Simulation summary

| formula | space group | case | method | remark | result |
|---|---|---|---|---|---|
| rhombohedral Al2PSb | #160 | - | DFT-PBE | - | ρ 3.395 g/cm^3; nearest-neighbor distance averaged over all atoms 2.468 Å; cell parameter a 4.142 Å; c-axis length 20.41 Å; mean P-site bond distance (CN = 4) 2.463 Å |
| orthorhombic TiGeO4 | #65 | +0.5% biaxial strain in the (010) plane | rigid-ion Morse (force field) | - | volume per atom 10 Å^3/atom |
| cubic NaTl3 | #221 | - | DFT-PBEsol | - | formation enthalpy -0.1 eV atom⁻¹ |
| Sc3RuC4 | Immm | -3% biaxial strain in the (001) plane | DFT-PBEsol | - | largest C–ligand distance in the first coordination shell 1.412 Å; ε_⊥ (normal to the (001) plane) 1.808 % |
| cubic Mg3CdS4 | #215 | -3% biaxial strain in the (111) plane | GLLB-SC | - | harmonic average of the effective mass of holes over crystal directions 0.700 m0 |
| monoclinic ScTaCl8 | #3 | +1% biaxial strain in the (001) plane | PBE+D3(BJ) | - | minimum optical phonon frequency ω_min at the Γ point (imaginary modes negative) 40.69 cm^-1; ⟨ε_∞⟩ 3.468 |
| FeNbO2F2 | Imma | - | PBE+U | - | formation enthalpy -2.6 eV atom⁻¹ |
| hexagonal Nb5CN4 | #187 | at 3 GPa | DFT-PBEsol | - | cell parameter a 2.942 Å; c-axis length 14.22 Å; ρ 8.299 g/cm^3; nearest-neighbor distance averaged over all atoms 2.203 Å; d_min(N–first shell) 2.192 Å; largest N–ligand distance in the first coordination shell 2.245 Å |
| trigonal Mg2Cd4S3Se3 | #156 | - | DFT-r2SCAN | - | harmonic average of the effective mass of holes over crystal directions 0.470 m0 |
| monoclinic KFeSe2 | #15 | - | DFT (LDA) | doubtful: the gap is so narrow that the bands may be crossed or inverted | theoretical band gap 0.1 eV |
| ZrV3N4 | Pm-3m | - | MACE-MPA-0 (machine-learned potential) | - | volume per atom 10 Å^3/atom |
| cubic VZn3 | #221 | -3% biaxial strain in the (001) plane | SevenNet-0 (machine-learned potential) | - | minimum optical phonon frequency ω_min at the Γ point (imaginary modes negative) 131.6 cm^-1 |
| trigonal Cu2InGaO4 | #164 | at 9 GPa | DFT-PBE | doubtful | harmonic average of the effective mass of holes over crystal directions 3.149 m0 |
| tetragonal HfTa2C3 | #139 | -0.8% uniaxial strain along [100] | DFT-PBE | - | average DOS within approximately ±0.2 eV of the Fermi level 0.293 states/eV per atom; energy relative to the unstrained structure 1.055 meV per atom; axial stress under uniaxial loading (tensile positive) -3.764 GPa |
| trigonal ScFeAl2O6 | #164 | - | PET-OMat-S (machine-learned potential) | not the ground state | volume per atom 10 Å^3/atom |
| orthorhombic SnAlGe2 | #25 | - | revPBE | - | average DOS within approximately ±0.2 eV of the Fermi level 0.395 states/eV per atom; ⟨v_F⟩ 9.501 10⁵ m/s |